Simulation summary

CuInSn2 (P-3m1) / PET-OMat-S (machine-learned potential) / frequency of the lowest Γ-point optical mode (negative values denote imaginary frequencies) 61.54 cm-1